| Formula | Symmetry | System | Theory | Remark | Workfunction [eV] | observed |
|---|---|---|---|---|---|---|
| WMoN2 | Imm2 | (100) surface, 4.3 Å film | DFT-PBE | - | 4.2 | - |
| niobium phosphide (NbP) | I41md | (110) surface plane, 7.1 Å thin film | RPBE | - | 3.6 | - |
| PtPb4 | P4/nbm | (101) surface, 4.4 Å film | DFT-PBE | - | 3.9 | - |
| PtPdSi | I-4m2 | (100) surface, 10.2 Å film | PW91 | - | 5.0 | - |
| AlB2 | - | (11-20) film, about 8 Å thick, with Mg for the outermost Al | SCAN | - | 4.3 | - |
| Hf2ZrCN2(001) slab | I4/mmm | 6.9 Å thin film | DFT-PBE | - | 2.5 | - |
| gallium(II) telluride (GaTe) | - | neutral Ga antisite on the Te site in a sheet, 36 atoms per supercell | PW91 | doubtful | 4.6 | - |
| TaN | P-62m | (10-10) surface, 16.5 Å film | DFT-PBEsol | - | 4.4 | TaN (phase not stated): work function = 4.3 eV (film, approximate, gate metal) |
| ordered Hf0.5Ti0.5Si2(001) slab | C2/m | 21.7 Å thin film | DFT-PBE | - | 4.2 | - |
| rhombohedral antimony(0001) slab | R-3m | 18.4 Å thin film | DFT-PBE | - | 4.2 | Sb (rhombohedral, R-3m): work function = 4.6 eV |
| CuAuSn | - | slab cut parallel to the (001) plane, about 13 Å thick, with antimony in place of the outermost tin | DFT-PBEsol | - | 4.7 | - |
| Cu3Sn | - | slab cut parallel to the (0001) plane, about 9 Å thick, with gold in place of the outermost tin | PW91 | - | 4.8 | - |
| layered LiMoO2(11-20) slab | R-3m | 6.9 Å thin film | DFT (LDA) | - | 3.7 | - |
| Th2Al | - | slab cut parallel to the (101) plane, about 9 Å thick, with gallium in place of the outermost aluminum | DFT-PBEsol | - | 3.3 | - |
| C54 TiSi2 | Fddd | (010) surface, 8.3 Å film | AM05 | - | 4.3 | TiSi2 (Fddd): work function = 3.95 eV |
| HfPtGe2 | Pmn21 | (010) surface, 11.7 Å film | DFT-PBEsol | - | 3.9 | - |
| Ag3Al(100) slab | Pmmn | 6.9 Å thin film | DFT (LDA) | - | 4.8 | - |
| NaTl-type LiZn(111) slab | - | 3.5 Å thin film | DFT (LDA) | - | 3.1 | - |
| molybdenum(IV) sulfide (MoS2) | - | Re-for-Mo substitution in a sheet, 1 of 12 replaced | DFT-PBE | - | 4.2 | - |
| W2CoB2(100) slab | Immm | 6.3 Å thin film | DFT-PBEsol | - | 4.8 | - |
| B2 BeNi(110) slab | - | 7.3 Å thin film | DFT-PBEsol | - | 5.2 | - |
| Nb3CN2(11-20) slab | P-6m2 | 9.0 Å thin film | r2SCAN+D3(BJ) | - | 4.1 | - |
| metallic lithium (Li) | - | slab cut parallel to the (110) plane, about 10 Å thick, with silver in place of the outermost lithium | DFT-PBEsol | - | 4.0 | - |
| ScSbTe3 | - | Zn-for-Sc substitution in a sheet, 1 of 4 replaced | DFT-PBE | doubtful | 5.3 | - |